{"compound": "Mo3B2", "space_group": "P4/mbm, no. 127", "system": "r2SCAN-relaxed structure", "method": "DFT-r2SCAN", "Sharvin conductance per unit area through the (001) plane [×10¹⁵ S/m²]": 0.791, "Sharvin conductance per unit area through the (100) plane [×10¹⁵ S/m²]": 0.906, "Sharvin conductance per unit area through the (110) plane [×10¹⁵ S/m²]": 0.876, "Sharvin conductance per unit area through the (101) plane [×10¹⁵ S/m²]": 0.791, "Sharvin conductance per unit area through the (111) plane [×10¹⁵ S/m²]": 0.803}
{"compound": "gaseous Si(CH2Ph)(OMe)3", "system": "name: (benzyl)trimethoxysilane", "method": "r2SCAN-D4//ωB97X-D3(BJ)", "remark": "not checked against measurements", "ionisation energy (vertical) [eV]": 8.19, "IP_ad [eV]": 7.72}
{"compound": "an isolated pair of neutral Zn and Lu atoms", "system": "lowest electronic state found, relative to the separate atoms", "method": "scalar-relativistic r2SCAN", "remark": "not checked against measurements", "interaction energy at a separation of 1.4 Å [eV]": 26.48, "interaction energy at a separation of 1.5 Å [eV]": 17.72, "interaction energy at a separation of 1.6 Å [eV]": 12.03, "interaction energy at a separation of 1.8 Å [eV]": 5.666, "interaction energy at a separation of 2 Å [eV]": 2.644, "interaction energy at a separation of 2.2 Å [eV]": 1.102}
{"compound": "amorphous Si3N4 with 4.3 NH2 and 4.3 NH per nm²", "system": "reaction [C5HF6O2]* + Hf(NMe2)4 → NMe2* + [C5HF6O2]Hf(NMe2)3 (Hf(NMe2)4 = tetrakis(dimethylamido)hafnium) at a full inhibitor layer of hexafluoroacetylacetone (enol) (bound by Hhfac + NH2* → C5HO2F6* + NH3; 1.7 per nm²), less one molecule per cell,, 1.16 nm² cell", "method": "r2SCAN+rVV10", "remark": "not checked against measurements; its edge-sharing tetrahedra may be unusually reactive; one patch of a glass that a learned potential made; the slab has a lower form", "ΔE_rxn (separated reactants → adsorbed products) [eV]": -1.96, "reaction energy between isolated reactants and isolated products [eV]": -0.93}
{"compound": "GaN", "space_group": "P63mc, no. 186", "system": "substitutional Ni on the Ga site at a pure-screw threading dislocation (b = c), b = [0001], line direction [0001], lowest-energy core found, one defect every 10.4 Å along the line", "method": "HSE06 on r2SCAN geometries", "remark": "not checked against measurements", "thermodynamically stable defect charge state at the core, midgap Fermi level [e]": 0.00, "stable q (bulk site, EF − EV = Eg/2) [e]": 0.00, "charge transition level ε(+1/0) at the dislocation core, relative to the bulk VBM [eV]": 1.58, "charge transition level ε(0/-1) at the dislocation core, relative to the bulk VBM [eV]": 2.63, "charge transition level ε(0/-1) in the bulk, relative to the VBM [eV]": 1.67}
{"compound": "Cu2O", "space_group": "Pn-3m", "system": "P on Cu's site", "method": "DFT-r2SCAN", "nearest-neighbour distance dNN of P (neighbour: O), charge -2 [Å]": 1.59, "off-center displacement of P (charge state -2) [Å]": 1.04}
{"compound": "ZrHfO4", "space_group": "Pc, no. 7", "system": "Al_Hf-H_i associate, 0 charge state, polar o-phase, Hf and Zr ordered on alternate (001) planes", "method": "DFT-r2SCAN", "mean Bader charge per atom for 2 O atoms lying 3.0 Å from the defect center [e]": -1.33, "Bader partial charge q on one hafnium atom lying 3.2 Å from the defect center [e]": 2.64, "Bader partial charge q on one zirconium atom lying 3.3 Å from the defect center [e]": 2.67, "Bader partial charge q on one hafnium atom lying 3.4 Å from the defect center [e]": 2.65, "Bader partial charge q on one zirconium atom lying 3.4 Å from the defect center [e]": 2.65, "Bader partial charge q on one oxygen atom lying 3.6 Å from the defect center [e]": -1.32}
{"compound": "wurtzite-structure AlN", "system": "(0001) growth plane, +3% biaxial strain", "method": "DFT (LDA)", "remark": "the same calculation in r2SCAN+rVV10 missed its lab check", "thickness-extensional coupling factor squared, k_t² [%]": 17.7}
{"compound": "V_O near the a-Al2O3/bixbyite-In2O3(001) interface", "system": "1.2 Å into the amorphous Al2O3 from interface 1, total charge +2, reaction: H in the O vacancy + H on a nearby anion → the vacancy + H2", "method": "r2SCAN + harmonic transition-state theory", "remark": "one path at one site in one model; the reactants have a lower arrangement; only H's modes are counted; no tunnelling; not checked against measurements", "kf,H/kf,D at 125 °C": 4.1, "kf,H/kf,D at 400 °C": 2.5}
{"compound": "monoclinic ZrO2", "space_group": "P21/c", "system": "interstitial H next to interstitial O, charge -1", "method": "DFT-r2SCAN", "Bader partial charge q on one zirconium atom lying 2.5 Å from the defect center [e]": 2.65, "Bader partial charge q on one oxygen atom lying 2.6 Å from the defect center [e]": -1.36, "mean Bader charge per atom for 2 O atoms lying 2.8 Å from the defect center [e]": -1.29, "mean Bader charge per atom for 2 Zr atoms lying 2.9 Å from the defect center [e]": 2.64, "Bader partial charge q on one oxygen atom lying 2.9 Å from the defect center [e]": -1.36, "Bader partial charge q on one zirconium atom lying 3.1 Å from the defect center [e]": 2.64}
{"compound": "hydrolytic cleavage of the germanium–tin bond of the GeSn model compound GeF3-SnH3 by H2O in an aqueous medium", "system": "pure water, 3 explicit water molecules added, via the associative pathway", "method": "r2SCAN-D4/SMD//B3LYP-D4", "remark": "this method missed its lab check; in ωB97M-V/SMD it lies below a neighboring minimum, so is no barrier from that side", "Gibbs energy of the first transition state relative to the separated reactants (2 Ge-O bonds form, 25 °C) [kJ/mol]": 32.9}
{"compound": "gaseous (SiH3)2O", "system": "name: disiloxane", "method": "r2SCAN-D4//ωB97X-D3(BJ)", "remark": "not checked against measurements", "ionisation energy (vertical) [eV]": 10.54, "IP_ad [eV]": 10.23}